DFT results

baddeleyite (ZrO$_{2}$), $\mathrm{Sc_{Zr}}$-$\mathrm{H_{i}}$ complex, charge +1, spin 1/2, about C1 symmetry, nucleus: Zr with 7 O at 2.02 to 2.29 Å, 2.18 Å from the atom with the most spin; r2SCAN on HSE06 geometries (remark: a lower, rearranged state exists; the isotropic part is numerically unsure by about 3 MHz; the isotropic part lacks core polarization; in a test radical the isotropic part was over 25% off the all-electron value); isotropic ⁹¹Zr hyperfine coupling a: 10.3 MHz
ordered Hf$_{0.5}$Zr$_{0.5}$O$_{2}$ (Pc), $\mathrm{Ga_{Hf}}$-$\mathrm{Ta_{Hf}}$ complex, polar orthorhombic phase, Hf and Zr in alternate (001) planes, charge -1, spin 1/2, about C1 symmetry, nucleus: Zr with 7 O at 2.03 to 2.29 Å, 3.44 Å from the atom with the most spin; HSE (remark: hardly checked against measurements for such a metal; the isotropic part is numerically unsure by about 3 MHz; the isotropic part lacks core polarization); isotropic ⁹¹Zr hyperfine coupling a: -8.02 MHz